DFT results

Ni on Sn's site in rutile SnO2 in P42/mnm (charge -1, spin 3/2, about D2h symmetry, nucleus: Sn with 6 O at 2.05 to 2.09 Å, 3.67 Å from the atom with the most spin, mean of 4 alike) was studied in DD-PBE0 on HSE06 geometries (remark: the ground state is unsure; the isotropic part lacks core polarization), where its a_iso(¹¹⁹Sn) equals 2.02 MHz and its anisotropic ¹¹⁹Sn hyperfine coupling constant b (A∥ = a + 2b) equals -1.35 MHz.